H diffusion along the Σ5 (210)[001] symmetric tilt grain boundary in fcc Ag
functional: r2SCAN meta-GGA
remark: this method missed its lab check
ΔE for moving the solute from its most stable bulk Ag site to the segregation site (negative = downhill): -0.18 eV

wurtzite ZnO [P63mc], Ag on Zn's site next to a vacancy of Zn, charge +1, spin 1, about C1 symmetry, nucleus: O with 3 Zn at 1.92 to 1.93 Å, 3.45 Å from the atom with the most spin
functional: HSE06 hybrid DFT
remark: the ground state is unsure
isotropic hyperfine interaction with the oxygen-17 nucleus: -6.05 MHz
anisotropic part b of the ¹⁷O hyperfine interaction (A∥ = a_iso + 2b): -3.91 MHz
¹⁷O quadrupole coupling constant: 2.12 MHz
electric field gradient asymmetry parameter: 0.46
∫(ρ↑ − ρ↓) dV over the atom's Voronoi cell: 0.059 electrons
site-projected net spin of s character (PAW sphere): 0.002 electrons

non-crystalline In–Ga–Zn oxide with [In]:[Ga]:[Zn] = 4:1:1, In atom (bonded to 6 O at 2.08 to 2.62 Å), sample 7, generated by quenching, no defect introduced
functional: r2SCAN meta-GGA
remark: such values missed their lab check, which had only other elements; a learned potential made the glass
QCC C_Q for In-115: -253 MHz
quadrupolar asymmetry parameter ηQ: 0.48

uncovered (111) face of rhodium, band of the Rh-O stretch of O bonded to Mo and Rh (one mode per cell) at the reacting site after the step MoO2Cl* → MoO2* + Cl* (earlier: MoO2Cl2 dissociates at its bond to Cl), cell area 1.0 nm²
functional: rev-vdW-DF2
remark: the product may have lower forms
mean bond distance of the stretching bonds: 2.109 Å

a (001) superlattice of perovskite SrTiO3 and SrZrO3, 3 and 1 cation planes in turn, stress-free, space group Pc, pseudocubic axes a ≤ b, single domain at 0 K and fixed strain
functional: r2SCAN+rVV10 with PBEsol's Born charges and ε∞
remark: this method missed its lab check; the cell is polar, so this may be a frozen ferroelectric's response; its symmetry isn't settled; omits the quantum motion that keeps real SrTiO3 non-polar
lowest principal value of the static dielectric constant κ: 61.6
second-largest eigenvalue of the total (electronic + ionic) dielectric tensor: 90.1
largest principal static dielectric constant: 140

ZnEt2 adsorbed on hydroxylated α-Al2O3(0001), with 5.1 terminal OH and 5.1 bridging OH per nm², molecular adsorbate, areal density 0.73 nm⁻²
functional: r2SCAN+rVV10
remark: not checked against measurements
adsorption energy, negative when adsorption is favourable: -0.78 eV

gallium arsenide (GaAs) [F-43m], Ni substituting for Ga at an undissociated screw dislocation, Burgers vector 1/2⟨110⟩, line along ⟨110⟩, core structure: glide set, reconstructed with a double period, one defect per 16.0 Å of line
functional: HSE06 on r2SCAN geometries
remark: the same calculation in r2SCAN missed its lab check in Si
binding energy to the dislocation in charge state -1 (positive = attractive): 0.51 eV
binding energy to the dislocation in charge state 0 (positive = attractive): 0.60 eV

first transition state in the aqueous oxidation of the Si-Si bond of Si(OH)3-SiH(SiH3)2 (a cluster model of silicon) by peracetic acid, 3 further explicit waters, etchant at 1 mol/L, multistep oxidation; at this point: Si-O forms and H transfer
functional: ωB97M-V/SMD//B3LYP-D4
Si(central)–Si(leaving) Wiberg index: 0.87
intrinsic atomic orbital (IAO) charge on the Si center: 1.53 e
leaving-silicon IAO charge: -0.06 e
Si-O Wiberg bond order (forming bond): 0.26

interstitial N2 in an amorphous In–Ga–Zn oxide with atomic ratio In:Ga:Zn = 5:1:3, mean over sites beside voids
functional: HSE06 hybrid DFT
remark: a learned potential made the glass; not checked against measurements; a lower hop is often missed; one hop doesn't show how mobile it is
lowest activation barrier ΔE‡ for single-step N2 migration (charge 0): 1.40 eV

reaction CoH(PF3)4(g) + Si2H6(g) → CoSi2(s) + 4 PF3(g) + 7/2 H2(g)
functional: ωB97M(2) with measured sublimation enthalpies and rev-vdW-DF2's formation energy of the solid
remark: the same calculation in ωB97M-V missed its lab check
enthalpy of reaction at 298 K: 2.09 eV

Sc-Al compound ScAl [Pm-3m], solute Na atoms, Δμi ≤ 0 and vacancy E_f ≥ 0 as the only bounds on the rich limits, no limits from other compounds
functional: RPBE on r2SCAN geometries
remark: the same calculation in r2SCAN missed its lab check; this route is in doubt
equilibrium Ea for Sc-vacancy-assisted diffusion from the ground-state site, Sc-rich: 3.09 eV
Sc-rich equilibrium activation enthalpy of diffusion via V_Al, with its most stable site as the zero of energy: 2.93 eV
Al-rich equilibrium activation enthalpy of diffusion via V_Sc, with its most stable site as the zero of energy: 1.65 eV
equilibrium Ea for Al-vacancy-assisted diffusion from the ground-state site, Al-rich: 4.94 eV

amorphous InGaZnO4 cooled from the melt at 3 K/ps, Zn atom (neighbours O at 2.05, 2.07, 2.15, 2.20 and 2.46 Å; nearest metal Ga at 2.77 Å; 3.36 Å from the defect) at an O vacancy holding one H (charge 0; as H on metal; the missing O was bonded to 2 In and 1 Ga; nearest metals Ga at 1.7 Å, In at 2.0 Å, In at 2.4 Å, Ga at 3.3 Å and Zn at 3.4 Å)
functional: LAK on r2SCAN geometries
remark: not checked against measurements; a learned potential made the glass; it may ionize in a larger cell; the isotropic part lacks core polarization; this form is never the stable one in HSE06
a_iso(⁶⁷Zn): 149 MHz
⁶⁷Zn hyperfine tensor eigenvalue closest to zero: 140 MHz
intermediate-magnitude ⁶⁷Zn A-tensor principal component: 144 MHz
zinc-67 principal hyperfine parameter A of largest magnitude: 164 MHz

Ge on Ga's site with added H near the interface of Al2O3 on GaN(0001), depth 3.5 Å in the GaN, Ga-polar (0001) face against Al2O3, interface 1
functional: HSE06 hybrid DFT
remark: one site in one model; shallow levels aren't counted; the passivant doesn't stay bonded at the defect; its depth differs with its charge
q(EF = E_VBM), GaN: 2 e
charge state with the lowest formation energy for EF at the CBM of GaN: 0.00 e

amorphous Si3N4 with NH2 and NH surface densities of 4.3 and 4.3 nm⁻², etch step (*N)2(*NH)SiF + HCl(g) → (*N)(*NH)SiClF + *NH (HCl breaking the Si-N back bond (to *N)), attack on the 1.78 Å bond of the Si with pre-reaction bonds to F (1.61 Å) and N (1.70, 1.78, 1.82 Å), in a cell of 1.16 nm²
functional: rev-vdW-DF2//r2SCAN+rVV10
remark: r2SCAN+rVV10 missed its lab check on barriers; a higher saddle may lie on the way; a proton is already shared or passed in the adsorbed state; its edge-sharing tetrahedra may be unusually reactive; one patch of a glass that a learned potential made; one site of one small amorphous model; the saddle covers only part of the step; the surface is metastable, as it has a lower form
E_act (adsorbed reactants → TS): 1.44 eV

amorphous In-Ga oxide (In:Ga = 1:5), O atom (bonded to 3 Ga; 2.61 Å from the defect) at interstitial H (charge +1; as a hydroxyl; nearest metals Ga at 2.3 Å, In at 2.6 Å, Ga at 2.7 Å, In at 2.9 Å and In at 2.9 Å)
functional: HSE06 on r2SCAN geometries
remark: such values missed their lab check; a learned potential made the glass
¹⁷O quadrupolar coupling constant C_Q: 6.88 MHz

magnesium zinc selenide (MgZnSe2) [P-4m2], strontium replacing magnesium, ordered phase of the alloy
functional: r2SCAN+rVV10 with HSE06 band edges + a polaron self-interaction correction
no-phonon line energy for electron trapping by the defect in charge state +1: 2.76 eV
Franck–Condon shift for electron capture at charge +1: 0.52 eV
mean phonon energy of the q → q − 1 electron-capture transition with q = +1: 22 meV
Huang–Rhys factor (lower bound) for electron capture in the +1 charge state: 23.5
classical CC-diagram barrier to nonradiative electron trapping by a defect of charge +1: 2.38 eV
FWHM at 300 K of the luminescence from electron capture by a centre of charge +1: 0.40 eV

bixbyite Sc2O3, rhenium replacing scandium, substitutional site 8a, coordination number 6 with O ligands, mean bond length at the site 2.12 Å
functional: r2SCAN with HSE06 band edges
remark: such peaks were too low in GaN
peak photon energy emitted if electron capture by the +2 charge state is radiative: 2.57 eV

HfO2/GaAs(110), Ga atom (bonded to 1 O at 2.04 Å and 3 As at 2.42 to 2.49 Å; 2.4 Å from the defect's centre; 1.1 Å into the GaAs from the interface) at an As dangling bond (backed by three Ga) (charge -1; 0.7 Å into the GaAs from the interface) in a stack
functional: HSE06 hybrid DFT
remark: one small model of the interface
ground-state Ga partial charge from intrinsic atomic orbitals: 0.26 e

Mn at the coherent interface of Ir(111) with Ru(0001), one solute atom per 0.77 nm², matched at 1:1 surface cells, rotated by 0°, Ru strained by 0.5% and 0.5%
functional: r2SCAN meta-GGA
remark: not checked against measurements; an idealized interface, with no sites tried inside the Ru; the conductor would break within itself first
segregation energy E_seg^surf for the Ru free surface exposed by fracture, measured from a substitutional bulk Ir site (< 0 if bound): 0.82 eV

bare monoclinic HfO2(001), surface Hf atom (bonded to 6 O, and to O of the adsorbate; 1.1 Å below the adsorbate-free surface's top heavy atom) beside intact adsorbed Si(OEt)4, coverage 0.95 per nm²
functional: HSE06 ΔSCF on r2SCAN+rVV10 geometries
remark: its lab check passed, but had no case like this; the surface is metastable, as it has a lower form; partly dissociated, with a bond stretched by over 18%; at best metastable, as a reacted form is lower; less sure for a transition metal in a compound
Hf 4f7/2 binding energy shift relative to the substrate peak: 0.36 eV

reaction Mo(PhEt)2* → Mo(PhEt)* + PhEt* on Mo(321) precovered with 7.8 H per nm², 1.67 nm² cell, PhEt: ethylbenzene
functional: harmonic transition-state theory on r2SCAN+rVV10//rev-vdW-DF2
remark: the same calculation in rev-vdW-DF2 missed its lab check on clean surfaces' barriers; an adsorbate's ring lies on the surface, and has nearly left its metal; DFT didn't follow the whole path; may be too fast, as any rise to the separated fragments isn't counted
200 °C forward rate constant, log10(k/s⁻¹): 7.7
300 °C forward rate constant, log10(k/s⁻¹): 8.7
400 °C forward rate constant, log10(k/s⁻¹): 9.4

non-crystalline In–Ga–Zn oxide with [In]:[Ga]:[Zn] = 3:1:1, In atom (neighbours O at 2.14, 2.16, 2.20, 2.21, 2.26 and 2.27 Å; nearest metal In at 3.04 Å; 3.78 Å from the defect) at an O vacancy holding one H (charge 0; as H on metal; the missing O was bonded to 3 In; nearest metals In at 2.0 Å, In at 2.1 Å, In at 2.1 Å, Ga at 3.5 Å and In at 3.8 Å)
functional: r2SCAN meta-GGA
remark: not checked against measurements; a learned potential made the glass; it may ionize in a larger cell; this method's Ga and In couplings were 30 to 70% too small in two measured radicals; the isotropic part lacks core polarization; this form is never the stable one in HSE06
isotropic ¹¹⁵In HFCC: 124 MHz
smallest-magnitude principal value of the ¹¹⁵In hyperfine tensor: 123 MHz
principal value of A(¹¹⁵In) with the second-largest magnitude: 123 MHz
largest-magnitude eigenvalue of the In-115 hyperfine matrix: 128 MHz

a-SiC:H with 42 at.% H (modeled as Si40C44H60), reaction Si-Si + CH3OH → Si-OCH3 + H-Si of one molecule with one Si-Si bond, for one 2.47 Å bond taken as typical, between an attacked Si with 3 C and 1 Si nearest neighbours and a leaving Si with 3 C and 1 Si at 94°, 119° and 126° to the bond
functional: PBE0-D3(BJ) on r2SCAN+rVV10 geometries
remark: not checked against measurements; the glass is a bond-switching model
energy of the pre-reaction complex relative to the gas-phase molecule and the bare glass: 1.82 eV

first intermediate of Si-Si bond rupture in the silicon model cluster SiH2(SiH3)-SiH3 by OH⁻ in water, no further explicit waters, etchant at 1 mol/L, associative path; at this point: adduct
functional: B3LYP-D4/C-PCM
interatomic distance r(Si-Si) for the bond to the departing group: 2.650 Å
new-bond length d(Si–O): 1.781 Å
angle of the new bond relative to the bond to the leaving group: 174 deg